Within r2SCAN+rVV10, Sr$_{2}$AgTe$_{3}$ [Cmcm] is found to have a wavelength (dip in reflectance) of 680 nm and a reflectance (dip in reflectance) of 8 %.
Within r2SCAN, iridium-193 Mössbauer spectra of NiRu$_{4}$Ir$_{4}$ [I4/mmm] is found to have an isomer shift against Ir metal (Ir) of 0.70 mm/s.
Na3Fe2S4 [Pnma] was studied in r2SCAN, where its electron effective mass equals 9.60 m_e.
Within r2SCAN + spin-orbit coupling, Rb3NaTh3S8 [R-3m] is found to have a r2SCAN gap with the coupling of 2.63 eV.
Within r2SCAN+U, SrCrF5 [C2/c] is found to have a magnetic moment of 0.0 μB/atom.
K2ReN3 [Cmcm] was studied in r2SCAN, where its electron density of states mass equals 1.5 m_e, its effective density of conduction states at 300 K equals 4.8e+19 per cm³, its distance to the next conduction band equals 2.07 eV, its hole mass equals 9.5 m_e, its hole density of states mass equals 13 m_e and its effective density of valence states at 300 K equals 1.2e+21 per cm³.
FeCr$_{2}$O$_{8}$(NO$_{2}$) [C2/m] was studied in r2SCAN+U+rVV10 (remark: elastically unstable), where its elastic constant (C44) equals -20.5 GPa, its elastic constant (C55) equals 30.7 GPa, its elastic constant (C66) equals 14.4 GPa, its elastic constant (C15) equals -14.7 GPa, its elastic constant (C25) equals -9.8 GPa and its elastic constant (C35) equals -9.0 GPa.
MnPt3Al [C2/c] was studied in r2SCAN, where its nearest neighbours (Pt–Al) equals 2.59 Å and its nearest neighbours (Mn–Pt) equals 2.60 Å.
Within r2SCAN, sodium silver uranium sulfide (NaAg2US4) [I-4m2] is found to have a states at the Fermi level per eV per atom of its element (Ag 4d) of 0.021, a states at the Fermi level per eV per atom of its element (U 6d) of 0.011, a states at the Fermi level per eV per atom of its element (U 5f) of 0.44 and a states at the Fermi level per eV per atom of its element (S 3p) of 0.027.
Within r2SCAN, AlVMoO$_{7}$ [Pnma] is found to have a shear modulus of 40.7 GPa, a Young's modulus of 106 GPa, a Poisson ratio of 0.30, a density of 3.38 g/cm³, a hydrostatic bulk modulus of 84.4 GPa and a universal anisotropy index of 0.93.
Within r2SCAN, V$_{3}$Co$_{2}$Rh$_{3}$ [Immm] is found to have a log moment slope with log volume of 4.71 and a hydrostatic bulk modulus of 192 GPa.
Within r2SCAN+rVV10, Tl4Ce3InSe8 [R-3m] is found to have an electrons per atom (filled shells, In 5s) of 1.0, a band centre from the Fermi level (filled shells, In 5s) of -6.10 eV, an electrons per atom (filled shells, In 5p) of 1.5, an electrons per atom (filled shells, Se 4p) of 4.5 and a band centre from the Fermi level (filled shells, Se 4p) of -2.69 eV.